Calculated properties

TiNbO4 (titanium niobium oxide) in #12 by r2SCAN+U → Nb–O nearest-neighbor distance 1.81 Å, Ti–O nearest-neighbor distance 1.94 Å
InGaTe3 (indium gallium telluride) in #9 by r2SCAN+rVV10 and r2SCAN → longitudinal e_max 0.24 C/m2, largest longitudinal piezoelectric charge coefficient 5.1 pC/N, largest shear piezoelectric strain coefficient 12.2 pC/N, hydrostatic charge coefficient dh (absolute value) 2.1 pC/N, maximum longitudinal piezoelectric voltage coefficient 46.4 mV m/N, largest squared thickness coupling factor 0.9 %
CsCd(NO2)3 in R3 by r2SCAN → √⟨u²⟩ per Cartesian component for Cs at 0 K 0.047 Å, √⟨u²⟩ per Cartesian component for Cd at 0 K 0.043 Å, √⟨u²⟩ per Cartesian component for N at 0 K 0.066 Å, √⟨u²⟩ per Cartesian component for O at 0 K 0.078 Å
L12 NbZn3 by r2SCAN → bulk resistivity at room temperature 12.0 micro-ohm cm
rhombohedral trinickel diselenide in #155 by r2SCAN → rms displacement of Ni along c at 298 K 0.077 Å, root mean square atomic displacement (Ni, ⊥ c, 298 K) 0.079 Å, rms displacement of Se along c at 298 K 0.073 Å, root mean square atomic displacement (Se, ⊥ c, 298 K) 0.073 Å
CaB4S7 in Pmn21 by r2SCAN → phonon free energy Fph(50 K) 72 meV per atom, phonon free energy Fph(100 K) 71 meV per atom, phonon free energy Fph(200 K) 63 meV per atom, phonon free energy Fph(298 K) 47 meV per atom, phonon free energy Fph(600 K) -34 meV per atom, phonon free energy Fph(1000 K) -197 meV per atom
KCuSe (potassium copper selenide) in #194, T/K = 300 by r2SCAN → grain-interior phonon thermal conductivity parallel to a at 100 nm grain size 2.5 W/m·K, lattice thermal conductivity along the b axis within a single 100 nm grain 2.5 W/m·K, phonon thermal conductivity in the c direction inside one 100 nm grain 1.1 W/m·K
Ag5(PO4)Te in #129, n-type carriers by r2SCAN+SOC (remark: The undoped crystal's own electrons and holes change the coefficient by 10 μV/K or more up to 10¹⁸ per cm³ at 900 K, and the second set's often at heavier doping and lower temperature too. Those values hang on the gap, and on giving electrons and holes the same relaxation time. r2SCAN usually makes a gap too narrow. HSE06 gives these bands a gap of 1.37 eV) → Seebeck coefficient α for a doping density of 1e+18/cm³ at 600 K -431 μV K⁻¹, Seebeck coefficient α for a doping density of 1e+19/cm³ at 600 K -242 μV K⁻¹, Seebeck coefficient α for a doping density of 1e+20/cm³ at 600 K -93 μV K⁻¹
Ag6TaVSe8 (silver tantalum vanadium selenide) in #115 by r2SCAN and r2SCAN+rVV10 → highest longitudinal-optic (LO) polar mode frequency 314 1/cm
tantalum disilicide (TaSi2) in #139 by PBEsol+SOC → unscreened plasma energy ħω_pl 5.6 eV, root mean square electron velocity on the Fermi surface 0.79 ×10⁶ m/s, logarithmic average phonon frequency ω_log 25 meV, λ-weighted rms phonon frequency √⟨ω²⟩ 31 meV, λ⟨(ħω)²⟩ 280 meV², phonon energy ħω where cumulative λ(ω) reaches λ/2 32 meV; vs measured: TaSi2 (P6222): plasma energy 2.6 eV (optical)
Pb4TiO6 (lead titanium oxide) in #9 by r2SCAN (remark: signs depend on the cell's orientation) → piezoelectric constant d31 -15.8 pC/N, piezoelectric constant d32 5.8 pC/N, piezoelectric constant d33 19.9 pC/N, piezoelectric constant d35 1.7 pC/N
SnGeMoO6 in #102 by r2SCAN → rms displacement of O along c at 298 K 0.063 Å, root mean square atomic displacement (O, ⊥ c, 298 K) 0.074 Å
barium zinc pyrophosphate (BaZnP2O7) in #2, T/K = 600 by r2SCAN → median mean free path Λ of thermal energy carriers 4.1 nm, median group velocity vg of the heat carriers 2.4 km/s, median τph (heat carriers) 1.7 ps
Rb2PtAs2 (rubidium platinum arsenide) in #63 by r2SCAN+rVV10 → average self-force constant of Rb 29 N/m, average self-force constant of Pt 135 N/m, average self-force constant of As 124 N/m
Mg2TiSnO6 (magnesium titanium tin oxide) in #146 by r2SCAN → longitudinal e_max 1.17 C/m2, largest longitudinal piezoelectric charge coefficient 5.7 pC/N, largest shear piezoelectric strain coefficient 11.4 pC/N, hydrostatic charge coefficient dh (absolute value) 1.4 pC/N, maximum longitudinal piezoelectric voltage coefficient 36.3 mV m/N, largest squared thickness coupling factor 2.8 %
Sc3GaC (scandium gallium carbide) in #221, n-type carriers by HSE06+SOC → peak thermoelectric power factor per relaxation time at 300 K 4.3 ×10¹⁰ W/(m K² s), peak thermoelectric power factor per relaxation time at 600 K 14 ×10¹⁰ W/(m K² s), peak thermoelectric power factor per relaxation time at 900 K 25 ×10¹⁰ W/(m K² s)